First-principles data

At the r²SCAN+rVV10 level, the reaction O-SiH3* + H2Se → O-SiH2(SeH)* + H2 (co-reactant's ligand exchange; following O-H* + SiH3(NiPr2) → O-SiH3* + HNiPr2; the grafted Si is bonded to one O of the surface) on (101) face of α-cristobalite (SiO$_2$) bearing 4.9 single silanols (≡Si–OH) per square nanometre (1.63 nm² cell) shows a H-H distance at the transition state (a bond that the reaction forms) of 0.88 Å, a Si-Se distance at the transition state (a bond that the reaction forms) of 2.76 Å, a Se-H distance at the transition state (a bond that the reaction breaks) of 2.03 Å, a Si-H distance at the transition state (a bond that the reaction breaks) of 1.69 Å and a lower bound on the transition state's imaginary frequency of 609 cm-1.
At the r²SCAN+rVV10 level, the reaction GeH2* → Ge* + H2(g) (elimination from an adsorbed fragment; the group's H leaves with one of its own H atoms) bridging neighbouring atoms of two dimers in one row (Ge and Ge) on otherwise H-covered Ge(001) with a (2×1) reconstruction (2.56 nm² cell) shows a H-H distance at the transition state (a bond that the reaction forms) of 1.24 Å, a Ge-H distance at the transition state (a bond that the reaction breaks, shorter of two) of 1.63 Å, a Ge-H distance at the transition state (a bond that the reaction breaks, longer of two) of 1.69 Å and a lower bound on the transition state's imaginary frequency of 1178 cm-1.